DFT results

| Formula | Space group | System | Theory | Remark | Result |
|---|---|---|---|---|---|
| gaseous InHI | - | name: hydridoiodoindium | PBE0-D3(BJ)//ωB97X-D3(BJ) | not checked against measurements | vertical ionization potential 7.92 eV; AIE 7.08 eV; adiabatic electron affinity (AEA) 2.24 eV |
| bond scission of adsorbed SiH3OH that gives SiH2OH* and H* on molybdenum (111) | - | - | r2SCAN+rVV10//rev-vdW-DF2 | not checked against measurements | energy of reaction with all species adsorbed separately -1.77 eV |
| the reaction CHCHC* → CHC* + CH* on Rh(211) | - | - | rev-vdW-DF2 | this method missed its lab check | reaction barrier measured from the adsorbed reactant 1.21 eV |
| monoclinic hafnium dioxide | P2_1/c | O vacancy defect complexed with an In substitutional on Hf (Vac_O–In_Hf), on the O site with 3 Hf neighbours at a mean 2.08 Å, net spin 1 μB at charge 0 and 0 μB at charge -1 | DFT-r2SCAN | one charge is never the lowest (negative U); one vibration describes it poorly; such values missed their lab check | Huang–Rhys factor S for relaxation in charge state 0 from the geometry of charge state -1 67; effective vibrational energy ħΩ of the charge 0 state along the 0/-1 configuration coordinate 17 meV; Huang–Rhys factor S for relaxation in charge state -1 from the geometry of charge state 0 69; effective vibrational energy ħΩ of the charge -1 state along the 0/-1 configuration coordinate 17 meV; PL FWHM (0 K, electron capture, initial charge 0) 0.43 eV |